Simulation summary

1. trigonal Al<sub>2</sub>LaYO<sub>6</sub> [P-3m1, No. 164]: PBE hole effective mass (harmonic mean over directions) 1.742 m0
2. trigonal TiO<sub>2</sub> [P3<sub>2</sub>21, No. 154]: LDA computed VBM–CBM gap 3.43 eV [lab value: TiO2 (phase not stated): band gap 3.0 eV (298 K)]
3. trigonal AlScYN<sub>3</sub> [P3m1, No. 156]: mBJ computed VBM–CBM gap 1.25 eV
4. rhombohedral Sn<sub>4</sub>AgFe<sub>6</sub> [R-3m, No. 166]: PET-OMat-S (machine-learned potential) (remark: without LO-TO splitting) highest Γ-point phonon frequency 246 cm^-1
5. tetragonal CuSe [P4/nmm, No. 129], +0.8% uniaxial strain along [110]: r2SCAN+rVV10 D(E) averaged from about 0.2 eV below to about 0.2 eV above E<sub>F</sub> 0.688 states/eV per atom, average band velocity magnitude at E<sub>F</sub> 4.599 10⁵ m/s, ΔE vs. the undeformed cell 0.167 meV/atom, tension-positive uniaxial stress 0.481 GPa
6. rhombohedral ZnPb<sub>6</sub>Se<sub>7</sub> [R-3m, No. 166], +3.6% uniaxial strain along [0001]: PBEsol a 4.169 angstrom, c 75.41 angstrom, crystallographic density D<sub>x</sub> 8.171 g/cm³, average nearest-neighbour interatomic distance 2.981 angstrom, smallest first-neighbour distance of zinc 2.759 angstrom, longest Zn–neighbour distance in the first coordination sphere 2.759 angstrom
7. tetragonal ordered Ba<sub>2</sub>Hf<sub>1.5</sub>Zr<sub>0.5</sub>O<sub>5</sub>S [P4mm, No. 99], +2% biaxial strain in the (001) plane: PBE (remark: doubtful) ΔE vs. the undeformed cell 12.28 meV/atom
8. hexagonal ordered W<sub>0.25</sub>Mo<sub>0.75</sub>Se<sub>2</sub> [P-6m2, No. 187], +4.5% shear strain between [0001] and [11-20]: r2SCAN+D3(BJ) lowest zone-center optical phonon frequency (negative if imaginary) 10.72 cm^-1, average electronic part of the relative permittivity 12.72, isotropically averaged refractive index n(λ → ∞) 3.567
9. orthorhombic Li<sub>4</sub>SiO<sub>4</sub> [Cmcm, No. 63]: MACE-MPA-0 (machine-learned potential) ΔE<sub>f</sub> -2.47 eV/atom [lab value: Li4SiO4 (P21/m): formation enthalpy -543.2 kcal/mol (single crystal, 298 K)]
10. Mn4GaAlB4 [C2/m], +1.5% biaxial strain in the (010) plane, other dimensions held: PBEsol D(E) averaged from about 0.2 eV below to about 0.2 eV above E<sub>F</sub> 0.597 states/eV per atom, spin polarisation in the vicinity of the Fermi level 27.92 %, maximum local spin moment 0.517 Bohr magnetons
11. Al2NP [P3m1]: PET-OMat-S (machine-learned potential) G<sub>H</sub> 58.30 GPa, isotropic Young's modulus in the Voigt–Reuss–Hill (VRH) scheme 149.4 GPa, second-order elastic constant C<sub>11</sub> 183.2 GPa, second-order elastic constant C<sub>12</sub> 62.19 GPa, second-order elastic constant C<sub>13</sub> 76.33 GPa, second-order elastic constant C<sub>33</sub> 239.5 GPa
12. monoclinic Nb<sub>2</sub>TaHfN<sub>4</sub> [P2/m, No. 10], at 5 GPa: r2SCAN mean atomic volume 10.8 Å³/atom
13. 2H delafossite InCuO<sub>2</sub>: LDA ΔE<sub>f</sub> -1.37 eV/atom
14. Hf3Mo3C2N4 [P3m1], -0.75% biaxial strain in the (11-20) plane: revPBE D(E) averaged from about 0.4 eV below to about 0.4 eV above E<sub>F</sub> 0.398 states/eV per atom
15. Nb<sub>4</sub>SiSe<sub>4</sub>, sheet, on the lattice of Nb4SiTe4: PBEsol average nearest-neighbour interatomic distance 2.584 angstrom, height difference Δz between the highest and lowest atoms 6.798 angstrom, mean Se-site bond distance (CN = 4) 2.700 angstrom
16. Zr6CN5 [C2/m], on the lattice of Ti6CN5: optB88-vdW D(E) averaged from about 0.4 eV below to about 0.4 eV above E<sub>F</sub> 0.221 states/eV per atom